DFT results

Formula; Space group; Case; Method; Remark; Surface energy per unit area [J m-2]
Fe4 P2 Ta1(110) surface; P4_2/mnm; -; r2SCAN meta-GGA; -; 1.93
V3Tc3MnRu; R3m; (10-10) surface; r²SCAN+rVV10; -; 3.47
Ba1 Sb2 Te4(001) surface; P2_1/c; -; r2SCAN meta-GGA; perhaps lowered by a distortion; 0.23
Fe1 Mn1 Ru2 Sc2(110) surface; Ama2; -; r2SCAN meta-GGA; -; 2.00